First-principles data

[HSE06] HfO2 in Pca21, Al on Hf's site, charge +1, spin 1, about C1 symmetry, nucleus: O with 1 Al at 1.95 Å and 2 Hf at 2.05 to 2.20 Å, 2.42 Å from the atom with the most spin (remark: a lower, rearranged state exists; the electron may be partly the host's own): principal ¹⁷O hyperfine value (smallest in size) = -1.69 MHz, principal ¹⁷O hyperfine value (middle in size) = -10.1 MHz, principal ¹⁷O hyperfine value (largest in size) = -34.0 MHz, core-polarization part of the isotropic ¹⁷O hyperfine coupling = 11.2 MHz
[HSE06] alpha-quartz SiO2 in P3221, Fe on Si's site, charge +1, spin 3/2, about C2 symmetry, nucleus: O with 1 Si at 1.66 Å and 1 Fe at 1.69 Å, 1.69 Å from the atom with the most spin, mean of 2 alike: principal ¹⁷O hyperfine value (smallest in size) = -14.6 MHz, principal ¹⁷O hyperfine value (middle in size) = -29.0 MHz, principal ¹⁷O hyperfine value (largest in size) = -40.4 MHz, core-polarization part of the isotropic ¹⁷O hyperfine coupling = 5.64 MHz
[HSE06] InGaZnO4 in P2/m, interstitial F, Ga and Zn ordered in rows, charge 0, spin 1/2, about Cs symmetry, nucleus: O with 1 Ga at 1.90 Å and 2 Zn at 1.99 Å, 2.22 Å from the atom with the most spin: principal ¹⁷O hyperfine value (smallest in size) = 0.64 MHz, principal ¹⁷O hyperfine value (middle in size) = 0.82 MHz, principal ¹⁷O hyperfine value (largest in size) = -199 MHz, core-polarization part of the isotropic ¹⁷O hyperfine coupling = 57.6 MHz
[HSE06] α-alumina in R-3c, germanium-vacancy pair (Ge_Al–V_Al), charge -1, spin 1/2, about C1 symmetry, nucleus: O with 3 Al at 1.77 to 1.84 Å, 2.7 Å from the atom with the most spin: principal ¹⁷O hyperfine value (smallest in size) = 0.00 MHz, principal ¹⁷O hyperfine value (middle in size) = 0.04 MHz, principal ¹⁷O hyperfine value (largest in size) = -14.0 MHz, core-polarization part of the isotropic ¹⁷O hyperfine coupling = 3.55 MHz
[HSE06] β-gallium oxide in C2/m, nickel at the gallium position, charge -1, spin 1, on the Ga site with 6 O at a mean 2.00 Å, about Cs symmetry, nucleus: O with 2 Ga at 1.80 Å and 1 Ni at 2.01 Å, 2.01 Å from the atom with the most spin: principal ¹⁷O hyperfine value (smallest in size) = -25.3 MHz, principal ¹⁷O hyperfine value (middle in size) = -25.4 MHz, principal ¹⁷O hyperfine value (largest in size) = -35.4 MHz, core-polarization part of the isotropic ¹⁷O hyperfine coupling = 1.44 MHz
[HSE06] antiferrodistortive strontium titanate, vacancy-hydrogen pair (V_Sr–H_i), charge 0, spin 1/2, about C1 symmetry, nucleus: O with 2 Ti at 1.90 to 2.06 Å and 2 Sr at 2.56 to 2.72 Å, 2.66 Å from the atom with the most spin (remark: this charge is never the stable one; some of the distortion may be the host's own): principal ¹⁷O hyperfine value (smallest in size) = 1.25 MHz, principal ¹⁷O hyperfine value (middle in size) = 1.44 MHz, principal ¹⁷O hyperfine value (largest in size) = -33.5 MHz, core-polarization part of the isotropic ¹⁷O hyperfine coupling = 10.0 MHz
[HSE06] HfSiO4 in I41/amd, vacancy of Si, charge 0, spin 1, about C1 symmetry, nucleus: O with 1 O at 1.21 Å, part of the defect and with the most spin (remark: a lower, rearranged state exists; the state is in doubt): principal ¹⁷O hyperfine value (smallest in size) = 56.1 MHz, principal ¹⁷O hyperfine value (middle in size) = -94.3 MHz, principal ¹⁷O hyperfine value (largest in size) = -102 MHz, core-polarization part of the isotropic ¹⁷O hyperfine coupling = 83.9 MHz
[HSE06] cubic yttrium oxide in Ia-3, yttrium monovacancy, charge +1, spin 1, on the Y site with 6 O at a mean 2.28 Å, about C1 symmetry, nucleus: O with 3 Y at 2.15 to 2.23 Å, 3.14 Å from the atom with the most spin (remark: the state is in doubt): principal ¹⁷O hyperfine value (smallest in size) = 0.61 MHz, principal ¹⁷O hyperfine value (middle in size) = 1.03 MHz, principal ¹⁷O hyperfine value (largest in size) = -11.4 MHz, core-polarization part of the isotropic ¹⁷O hyperfine coupling = 3.57 MHz
[HSE06] Si2N2O in Cmc21, B on Si's site next to interstitial H, charge +1, spin 1/2, about C1 symmetry, nucleus: O with 2 Si at 1.61 to 1.64 Å, 2.77 Å from the atom with the most spin: principal ¹⁷O hyperfine value (smallest in size) = 1.22 MHz, principal ¹⁷O hyperfine value (middle in size) = 1.31 MHz, principal ¹⁷O hyperfine value (largest in size) = -11.8 MHz, core-polarization part of the isotropic ¹⁷O hyperfine coupling = 3.39 MHz
[HSE06] monoclinic zirconia, zirconium monovacancy, charge -1, spin 1/2, about C1 symmetry, nucleus: O with 3 Zr at 2.06 to 2.11 Å, 2.89 Å from the atom with the most spin (remark: the state is in doubt): principal ¹⁷O hyperfine value (smallest in size) = -1.02 MHz, principal ¹⁷O hyperfine value (middle in size) = -1.05 MHz, principal ¹⁷O hyperfine value (largest in size) = -8.13 MHz, core-polarization part of the isotropic ¹⁷O hyperfine coupling = 1.74 MHz
[HSE06] ordered Hf0.5Zr0.5O2 in Pc, oxygen-oxygen pair (O_i–O_i), polar orthorhombic phase, Hf and Zr in alternate (001) planes, charge +1, spin 1/2, about C1 symmetry, nucleus: O with 1 O at 1.32 Å, 1 Zr at 2.18 Å and 1 Hf at 2.19 Å, part of the defect and with the most spin (remark: this charge is never the stable one): principal ¹⁷O hyperfine value (smallest in size) = 45.3 MHz, principal ¹⁷O hyperfine value (middle in size) = 47.9 MHz, principal ¹⁷O hyperfine value (largest in size) = -236 MHz, core-polarization part of the isotropic ¹⁷O hyperfine coupling = 79.2 MHz
[HSE06] bixbyite In2O3 in Ia-3, Co on In's site, charge +1, spin 1/2, on the In site with 6 O at a mean 2.18 Å, about S6 symmetry, nucleus: O with 1 Co at 1.94 Å and 3 In at 2.22 to 2.27 Å, 1.94 Å from the atom with the most spin, mean of 6 alike: principal ¹⁷O hyperfine value (smallest in size) = -9.32 MHz, principal ¹⁷O hyperfine value (middle in size) = -16.5 MHz, principal ¹⁷O hyperfine value (largest in size) = 19.9 MHz, core-polarization part of the isotropic ¹⁷O hyperfine coupling = -8.06 MHz
[HSE06] alpha-quartz GeO2 in P3121, N on O's site, charge 0, spin 1/2, about C1 symmetry, nucleus: O with 2 Ge at 1.74 to 1.75 Å, 3.29 Å from the atom with the most spin: principal ¹⁷O hyperfine value (smallest in size) = -2.14 MHz, principal ¹⁷O hyperfine value (middle in size) = -2.15 MHz, principal ¹⁷O hyperfine value (largest in size) = -5.24 MHz, core-polarization part of the isotropic ¹⁷O hyperfine coupling = 0.58 MHz
[HSE06] rutile titanium dioxide in P4_2/mnm, copper at the titanium position, charge -1, spin 1, about D2h symmetry, nucleus: O with 2 Ti at 1.91 to 1.92 Å and 1 Cu at 1.99 Å, 1.99 Å from the atom with the most spin, mean of 2 alike: principal ¹⁷O hyperfine value (smallest in size) = -23.5 MHz, principal ¹⁷O hyperfine value (middle in size) = -24.0 MHz, principal ¹⁷O hyperfine value (largest in size) = -50.8 MHz, core-polarization part of the isotropic ¹⁷O hyperfine coupling = 7.17 MHz
[HSE06] MgO in Fm-3m, P on O's site, charge +2, spin 1/2, about C2 symmetry, nucleus: O with 1 P at 1.74 Å and 4 Mg at 2.07 to 2.26 Å, 1.74 Å from the atom with the most spin (remark: this charge is never the stable one): principal ¹⁷O hyperfine value (smallest in size) = 4.64 MHz, principal ¹⁷O hyperfine value (middle in size) = 5.69 MHz, principal ¹⁷O hyperfine value (largest in size) = -17.9 MHz, core-polarization part of the isotropic ¹⁷O hyperfine coupling = 5.35 MHz